Computed values

orthorhombic Pb2Se2SnTe [Immm] by HSE06 -> calculated band gap Eg 0.17 eV
tetragonal GeTi [P4/mmm] by HSE06 -> calculated band gap Eg 0.00 eV